DFT results

an O7 Te1 Zn4(110) slab [F-43m] was studied in r2SCAN meta-GGA, where its surface energy equals 0.8 J/m².

Within r²SCAN+rVV10, the (100) surface of Pb5La2S8 [C2/m] is found to have a surface energy of 0.5 J/m².

Within r²SCAN+rVV10, an I3 O1 Ta1(30-2) slab [C2/m] is found to have a surface energy of 0.1 J/m².

Within r2SCAN meta-GGA, a Cu16 Mg7 Pt1 S8 Se24 Si8(010) slab [Cm] is found to have a surface energy of 0.6 J/m².

a Pt2 Ta1(0001) slab [P-3m1] was studied in r2SCAN meta-GGA, where its surface energy equals 1.5 J/m².

a B2 Mo1 W1(105) slab [I4<sub>1</sub>md] was studied in r2SCAN meta-GGA, where its surface energy equals 3.0 J/m².

a Hf15 O32 Pd1(010) slab [C2] was studied in r2SCAN meta-GGA (remark: may be polar), where its surface energy equals 1.6 J/m².

an Ag3 Lu1 S6 Sb2(10-14) slab [R3] was studied in r²SCAN+rVV10, where its surface energy equals 0.5 J/m².

an As2 S9(001) slab [C222<sub>1</sub>] was studied in r²SCAN+rVV10 (remark: perhaps lowered by a distortion), where its surface energy equals 0.2 J/m².

Within r2SCAN meta-GGA, a Ga2 Ir3 Mn1(110) slab [Immm] is found to have a surface energy of 2.1 J/m².

Within r2SCAN meta-GGA, a Li3 Mo4 N16 Si4 Ti3(0001) slab [P-3m1] is found to have a surface energy of 0.0 J/m².

Within r²SCAN+rVV10, the (01-12) surface of Ba2Th2SbAs3 [R-3m] is found to have a surface energy of 0.7 J/m².

Within r2SCAN meta-GGA, a C5 Ge1 Si4(100) slab [P2<sub>1</sub>] is found to have a surface energy of 2.7 J/m².

Within r2SCAN meta-GGA, the (100) surface of HgAl2S4 [Fd-3m] is found to have a surface energy of 0.5 J/m².

a B1 Fe1(114) slab [I4<sub>1</sub>/amd] was studied in r2SCAN meta-GGA, where its surface energy equals 2.5 J/m².

Within r2SCAN meta-GGA, a Cu5 La6 Sb8(210) slab [P222<sub>1</sub>] is found to have a surface energy of 0.9 J/m².